substitutional Br on a top-layer Si site of the Si/Ti-terminated C54 TiSi2(131) surface, axes a < b < c, Br relaxes off the site
functional: rev-vdW-DF2
Br z-coordinate relative to the top atoms of the clean slab (positive towards vacuum): 1.68 angstrom
Δr(Br) relative to the lattice site: 2.27 angstrom
nearest Br–Ti separation: 2.55 angstrom
QTAIM charge of Br: -0.62 e
maximum host-atom displacement Δr_max: 0.13 angstrom

Br in place of one Si atom 3.4 Å below the Si/Ti-terminated TiSi(210) surface, axes b < c < a
functional: rev-vdW-DF2
Br z-coordinate relative to the top atoms of the clean slab (positive towards vacuum): -3.17 angstrom
Δr(Br) relative to the lattice site: 0.65 angstrom
nearest Br–Ti separation: 2.32 angstrom
QTAIM charge of Br: -0.89 e
maximum host-atom displacement Δr_max: 0.42 angstrom

Si-terminated hexagonal MoSi2(10-11) with one Mo atom 4.6 Å below the surface replaced by Br, Br relaxes off the site
functional: rev-vdW-DF2
remark: a host atom moved far off its site
Br z-coordinate relative to the top atoms of the clean slab (positive towards vacuum): -3.63 angstrom
Δr(Br) relative to the lattice site: 1.02 angstrom
nearest Br–Si separation: 2.40 angstrom
nearest Br–Mo separation: 2.58 angstrom
QTAIM charge of Br: -0.68 e
maximum host-atom displacement Δr_max: 1.44 angstrom